Computed values

MgGeSbAsO8 in Cm / MACE-MPA-0 (machine-learned potential) / shear modulus (Hill average): 43.30 GPa / Young's modulus (Hill average): 107.8 GPa / highest zone-centre vibration of the computed cell: 872.6 cm⁻¹ / energy of mixing from MgGeSb2O8 and MgGeAs2O8 in the C2/m structure: 15.67 meV/atom / Poisson's ratio (Hill average): 0.244 / longitudinal speed of sound in a polycrystal: 5.229 km/s
Cs2K2BeBi2 in R3m / PET-OMat-S (machine-learned potential) / shear modulus (Hill average): 5.54 GPa / Young's modulus (Hill average): 13.69 GPa / highest zone-centre vibration of the computed cell: 622.8 cm⁻¹ / energy of mixing from Cs4BeBi2 and K4BeBi2 in the R-3m structure: 14.5 meV/atom / Poisson's ratio (Hill average): 0.235 / longitudinal speed of sound in a polycrystal: 2.083 km/s
HfSn4S3Se7 in P3m1 / rVV10 / shear modulus (Hill average): 19.05 GPa / Young's modulus (Hill average): 48.43 GPa / elastic constant C11: 101.8 GPa / elastic constant C12: 29.03 GPa / elastic constant C13: 17.07 GPa
Hf4InB2P in P-6m2 / MACE-MPA-0 (machine-learned potential) / shear modulus (Hill average): 70.37 GPa / Young's modulus (Hill average): 177.6 GPa / elastic constant C11: 196.8 GPa / elastic constant C12: 79.32 GPa / elastic constant C13: 83.37 GPa / elastic constant C33: 236.3 GPa
KGeO6I in P312 / DFT (PBEsol) / shear modulus (Hill average): 30.67 GPa / Young's modulus (Hill average): 78.51 GPa / elastic constant C11: 187.1 GPa / elastic constant C12: 82.14 GPa / elastic constant C13: 19.18 GPa
FeCo2Pd in P4mm / PET-OMat-S (machine-learned potential) / shear modulus (Hill average): 69.28 GPa / Young's modulus (Hill average): 182.5 GPa / elastic constant C11: 275.6 GPa / elastic constant C12: 69.53 GPa / elastic constant C13: 145.3 GPa / elastic constant C33: 227.0 GPa
AgCuAl2 in I-4m2 / PET-OMat-S (machine-learned potential) / shear modulus (Hill average): 14.06 GPa / Young's modulus (Hill average): 40.07 GPa / elastic constant C11: 120.9 GPa / elastic constant C12: 82.45 GPa / elastic constant C13: 57.27 GPa / elastic constant C33: 160.5 GPa
CoRh3Sn8 in P422 / MACE-MPA-0 (machine-learned potential) / shear modulus (Hill average): 45.89 GPa / Young's modulus (Hill average): 120.7 GPa / elastic constant C11: 196.9 GPa / elastic constant C12: 76.94 GPa / elastic constant C13: 64.73 GPa / elastic constant C33: 176.8 GPa